compound; space group; system; functional; remark; result
trigonal WMoO6; P3; 2:2 superlattice; HSE06; -; volume 12.2 Å³ per atom
hafnon (hafnium orthosilicate); -; -; r2SCAN; -; harmonic average of the effective mass of holes over crystal directions 2.287 m_e
orthorhombic Au5Ag5Pt2; Pmma; 2:2 superlattice; r2SCAN; -; heat of formation -0.03 eV/atom
PdPtIn3Ga; Pma2; 2 + 2 superlattice; PBEsol; doubtful; mean density of states in a window of roughly ±0.4 eV centred on EF 0.377 states/eV per atom
trigonal NiPt2PdGe2; P3m1; -; WC; -; theoretical band-gap energy 0.00 eV
rhombohedral Hf2Mg; R-3m; -; HSE06; -; theoretical band-gap energy 0.00 eV
tetragonal Cu3NiPt4; P4/mmm; -; mBEEF; -; "mean density of states in a window of roughly ±0.4 eV centred on EF 0.817 states/eV per atom; spin polarization ratio near the Fermi energy -18.75 %; maximum atom-resolved spin moment 1.113 μB"
cubic PtGaTa6; Pm-3; -; PET-OMAD-S (machine-learned potential); -; heat of formation -0.30 eV/atom